First-principles data

Q: What does DFT-HSE06 give for PbSi3 [C2/m]?
A: The atomic volume is 24.2 Å^3/atom.